Computed values

* Ba$_{3}$GeS$_{4}$ [P4/mmm]: DFT-HSE06 formation energy -1.63 eV per atom
* Ag$_{7}$In [Fm$\bar{3}$m]: WC (remark: doubtful: it includes the strain energy of another functional's geometry) formation energy -0.03 eV per atom
* Hg$_{2}$Ge$_{2}$Sb$_{3}$P [C2]: r2SCAN-L (remark: doubtful: it includes the strain energy of another functional's geometry) formation energy 0.12 eV per atom
* Nb$_{4}$WSe$_{10}$ [R3m]: SG4 (remark: doubtful: it includes the strain energy of another functional's geometry) formation energy -0.83 eV per atom
* U2Rh2In [P4/mbm]: MACE-MPA-0 (machine-learned potential) formation energy -0.38 eV per atom
* Ga$_{5}$N$_{2}$PAs$_{2}$ [R3m]: DFT-r2SCAN formation energy -0.24 eV per atom
* Li$_{3}$Ba$_{2}$SrAsSb$_{2}$ [Amm2]: DFT (LDA) (remark: doubtful: it includes the strain energy of another functional's geometry) formation energy -1.01 eV per atom
* Sc$_{4}$RuCo$_{3}$ [P4/mmm]: rMS-RPBEl formation energy -0.37 eV per atom
* Hf$_{3}$Ta$_{5}$N$_{8}$ [Amm2]: DFT-HSE06 formation energy -1.36 eV per atom
* Ag$_{2}$SbF$_{8}$ [C2/m]: HSE06+D3(BJ) (remark: doubtful: it includes the strain energy of another functional's geometry) formation energy -1.72 eV per atom
* PuPd2Si2 [I4/mmm]: DFT-r2SCAN formation energy -0.86 eV per atom
* NbSiC$_{2}$ [Pmc2$_{1}$]: RPA@r2SCAN formation energy 0.09 eV per atom
* Y$_{3}$Li$_{4}$Ge$_{4}$ [Immm]: r2SCAN+rVV10 (remark: doubtful: it includes the strain energy of another functional's geometry) formation energy -0.77 eV per atom
* Zr$_{2}$Nb$_{2}$CN [P3m1]: DFT-PBEsol formation energy -0.87 eV per atom
* potassium aluminate [P6$_{3}$/mmc]: RPA@r2SCAN formation energy -2.69 eV per atom [observed: KAlO2 (Pbca): formation enthalpy = -1141 kJ/mol (298 K)]
* La$_{4}$TiZrO$_{10}$ [Amm2]: MACE-MPA-0 (machine-learned potential) formation energy -3.50 eV per atom
* La3RhCd3Sn2 [P-62m]: DFT-PBEsol formation energy -0.65 eV per atom
* PtSeS [P2/m], P2/m ordering, 67% unlike pairs: r2SCAN+D3(BJ) formation energy -0.47 eV per atom
* FeCo$_{7}$ [Fmmm]: PET-OMat-S (machine-learned potential) formation energy 0.02 eV per atom
* FeZr$_{2}$Ga$_{2}$ [P4/mbm]: DFT-r2SCAN formation energy -0.47 eV per atom
* In$_{2}$GaBAs$_{4}$ [I$\bar{4}$2m]: MACE-MPA-0 (machine-learned potential) formation energy -0.06 eV per atom
* Y$_{2}$H$_{2}$BrI$_{3}$ [P$\bar{3}$m1], P$\bar{3}$m1 ordering, 20% unlike pairs: r2SCAN+D3(BJ) formation energy -1.67 eV per atom
* CoPtNi2Si5 [Imm2]: DFT-r2SCAN formation energy -0.35 eV per atom
* Sc$_{4}$CoCu$_{3}$ [P4/mmm]: r2SCAN+rVV10 formation energy -0.30 eV per atom
* Al2PAs [R3m]: DFT-PBEsol (remark: doubtful: it relaxed to a cell whose proportions differ from the given one's by over 8%) formation energy -0.50 eV per atom
* Al$_{2}$BN$_{2}$Sb [P3m1]: MACE-MPA-0 (machine-learned potential) formation energy -0.50 eV per atom
* alpha-cadmium sulfate: MACE-MPA-0 (machine-learned potential) formation energy -1.54 eV per atom [observed: formation enthalpy = -1.613 eV/atom (298 K)]
* Hf$_{3}$PdCu$_{2}$Zn$_{3}$ [P$\bar{6}$2m]: DFT-PBEsol formation energy -0.33 eV per atom
* BaCaZnSe$_{3}$ [Cm]: DFT-PBEsol formation energy -1.51 eV per atom
* Ni$_{3}$Ag$_{2}$IrCu$_{9}$ [Cm]: PET-OMat-S (machine-learned potential) formation energy 0.16 eV per atom
* PdNi$_{4}$Ag [F$\bar{4}$3m]: MS-B86bl (remark: doubtful: it includes the strain energy of another functional's geometry) formation energy 0.14 eV per atom
* VIrRhCo [Pmmm]: DFT-r2SCAN formation energy -0.32 eV per atom